Simulation summary

## ordered ZrTa0.5Nb0.5N2 [P2_1/m, monoclinic], 2 + 2 superlattice
r2SCAN meta-GGA results
E_form: -1.60 eV/atom

## ordered GaAl0.5In0.5NAs [P3m1, trigonal], 1 + 1 superlattice
PET-OMat-S (machine-learned potential) results
E_form: -0.04 eV/atom

## Ag2CuAuPd2Sn2 [Pm, monoclinic], 2 + 2 superlattice
AM05 results
E_form: -0.19 eV/atom

## ZrTiSe4 [P-3m1]
DFT-LDA results
E_form: -1.26 eV/atom

## Li2Cu2TiS4 [Cm, monoclinic], 2 + 2 superlattice
DFT (PBE) results
E_form: -0.98 eV/atom

## ordered Si0.5Ge0.5Te0.5S1.5 [P2, monoclinic], 2 + 2 superlattice
DFT (PBE) results
E_form: -0.34 eV/atom

## PbSnSeS [P4/mmm]
SevenNet-l3i5 (machine-learned potential) results
E_form: -0.48 eV/atom

## Pt3SnPbTeS [R3m, rhombohedral], 2 + 2 superlattice
DFT (PBE) results
E_form: -0.28 eV/atom

## HfZrTi2Si4 [P-1], 2 + 2 superlattice
PET-OMat-S (machine-learned potential) results
E_form: -0.80 eV/atom

## Mg3SSe2 [I-4m2, tetragonal]
DFT (PBEsol) results
E_form: -1.28 eV/atom

## LiAg3 [I4/mmm, tetragonal]
DFT (PBEsol) results
E_form: -0.14 eV/atom

## ordered PbHf0.5Ti0.5N2 [Pmc2_1, orthorhombic], 2 + 2 superlattice
DFT (PBE) results
remark: doubtful: it includes the strain energy of another functional's geometry
E_form: -0.78 eV/atom

## In3NAs2 [Imm2]
DFT (PBEsol) results
E_form: -0.04 eV/atom

## ordered GaP0.5Sb0.25As0.25 [Pm, monoclinic], 2 + 2 superlattice
DFT (PBEsol) results
E_form: -0.25 eV/atom

## InAl2As2P [P3m1]
LAK results
remark: doubtful: it includes the strain energy of another functional's geometry
E_form: -0.55 eV/atom

## Mn2FePdNi4 [P-4m2, tetragonal], 1 + 1 superlattice
MACE-MPA-0 (machine-learned potential) results
E_form: -0.05 eV/atom

## antiperovskite Sr3SnO
PBE+D3 results
E_form: -1.54 eV/atom

## ordered Na0.5Li0.5Te [P3m1, trigonal]
DFT (PBEsol) results
E_form: -0.65 eV/atom

## ordered Sn0.5Ge0.5O2 [P-42_1m, tetragonal]
DFT (PBEsol) results
E_form: -1.75 eV/atom

## Y2PtAuZn2 [P4mm, tetragonal], 1 + 1 superlattice
DFT (PBE) results
remark: doubtful: it includes the strain energy of another functional's geometry
E_form: -0.65 eV/atom

## Hf2ZrCBN [Pc, monoclinic], 2 + 2 superlattice
PET-OMat-S (machine-learned potential) results
E_form: -1.14 eV/atom

## GaScAs2 [R3m, rhombohedral]
DFT-LDA results
remark: doubtful: it includes the strain energy of another functional's geometry
E_form: -0.47 eV/atom

## GaBiSb2Se6 [P1, triclinic], 2 + 2 superlattice
DFT (PBE) results
E_form: -0.29 eV/atom

## ordered SnS0.25Se0.5Te0.25 [Pmmm, orthorhombic]
DFT-LDA results
E_form: -0.35 eV/atom